{"formula": "reaction Ru(CH2CHCHCH2)(PhEt)* → Ru(cyclo[C(CH2CH2)CHCHCHCHCH])(CH2CHCHCH2)* + H* on Ru(10-15) precovered with 1.2 PhEt per nm²", "case": "1.69 nm² cell, PhEt: ethylbenzene", "xc": "harmonic transition-state theory on r2SCAN+rVV10//rev-vdW-DF2", "remark": "the same calculation in rev-vdW-DF2 missed its lab check on clean surfaces' barriers; the barrier may be too high, as the path starts above the reactants' lowest state; may be too fast, as any rise to the separated fragments isn't counted", "log10 of the reaction probability per collision from the gas (300 °C, if the layer doesn't block it)": 0.0}
{"formula": "reaction Mo(PhEt)2* → Mo(PhEt)* + PhEt* on Mo(321) precovered with 5.4 CO per nm²", "case": "1.67 nm² cell, PhEt: ethylbenzene", "xc": "harmonic transition-state theory on RPBE//rev-vdW-DF2", "remark": "may be too fast, as any rise to the separated fragments isn't counted", "log10 of the reaction probability per collision from the gas (300 °C, if the layer doesn't block it)": -0.6}
{"formula": "reaction Mo(C6H6)2* → Mo(cyclo[CCHCHCHCHCH])(C6H6)* + H* on Si-terminated tetragonal MoSi2(112) precovered with 4.8 I per nm²", "case": "1.65 nm² surface supercell", "xc": "harmonic transition-state theory on RPBE//rev-vdW-DF2", "remark": "the surface itself rearranges; the layer rearranges into a higher form than its reference, and a lower one may exist; any barrier to entering the layer is left out; only an estimate, as no saddle converged; may be too fast, as any rise to the separated fragments isn't counted", "log10 of the reaction probability per collision from the gas (300 °C, if the layer doesn't block it)": -29.4}
{"formula": "the reaction (CH3)2NNH2* → N(CH3)2* + NH2* on Ir(111) precovered with 2.5 Me-amd per nm²", "case": "1.61 nm² cell, Me-amd: N,N'-dimethylacetamidinate", "xc": "harmonic transition-state theory on rev-vdW-DF2", "remark": "this method missed its lab check on clean surfaces' barriers; any barrier to entering the layer is left out; may be too fast, as any rise to the separated fragments isn't counted", "log10 of the reaction probability per collision from the gas (300 °C, if the layer doesn't block it)": 0.0}
{"formula": "loss of one H atom from adsorbed CH3OH to the Rh(111) surface, leaving CH3O* and H*, at a PF3 precoverage of 3.0 per nm²", "case": "1.01 nm² surface supercell", "xc": "harmonic transition-state theory on optB88-vdW//rev-vdW-DF2", "remark": "the same calculation in rev-vdW-DF2 missed its lab check on clean surfaces' barriers; any barrier to entering the layer is left out", "log10 of the reaction probability per collision from the gas (300 °C, if the layer doesn't block it)": -2.7}
{"formula": "Al(C2H5)3* dissociation to Al(C2H5)2* and C2H5* on the Al-terminated θ-CuAl2(001) surface at a precoverage of 6.2 C2H5 nm⁻²", "case": "1.46 nm² surface supercell", "xc": "harmonic transition-state theory on optB88-vdW//rev-vdW-DF2", "remark": "the same calculation in rev-vdW-DF2 missed its lab check on clean surfaces' barriers; the layer has a lower arrangement that the search missed; the surface itself rearranges; the layer rearranges into a higher form than its reference, and a lower one may exist; may be too fast, as any rise to the separated fragments isn't counted", "log10 of the reaction probability per collision from the gas (300 °C, if the layer doesn't block it)": -23.9}
{"formula": "bond scission Si3H8* → SiH3SiH2SiH2* + H* on Ni/Si-terminated NiSi(111) bearing 1.9 coadsorbed dimethylaminopropoxide (dmap) per nm²", "case": "1.54 nm² cell, dmap: 1-dimethylamino-2-propoxide", "xc": "harmonic transition-state theory on RPBE//rev-vdW-DF2", "remark": "the layer has a lower arrangement that the search missed; getting through the layer probably has a higher barrier; no saddle, as the path falls straight to the products", "log10 of the reaction probability per collision from the gas (300 °C, if the layer doesn't block it)": -9.1}
{"formula": "the reaction Pt(CH3)2(CO)2* → Pt(CH3)(CO)2* + CH3* on Si-terminated PtSi(011) (axes b < a < c) precovered with 2.5 H per nm²", "case": "1.58 nm² cell", "xc": "harmonic transition-state theory on rev-vdW-DF2", "remark": "this method missed its lab check on clean surfaces' barriers; may be too fast, as any rise to the separated fragments isn't counted", "log10 of the reaction probability per collision from the gas (300 °C, if the layer doesn't block it)": 0.0}
{"formula": "splitting of surface-bound SiH2Cl2 into surface-bound SiH2Cl and one chlorine adatom on the Si termination of C54-TiSi2(111) precovered with N(CH3)2 at an areal density of 3.7 nm⁻²", "case": "1.36 nm² surface supercell", "xc": "harmonic transition-state theory on rev-vdW-DF2", "remark": "this method missed its lab check on clean surfaces' barriers; the layer rearranges into a higher form than its reference, and a lower one may exist; any barrier to entering the layer is left out", "log10 of the reaction probability per collision from the gas (300 °C, if the layer doesn't block it)": -10.0}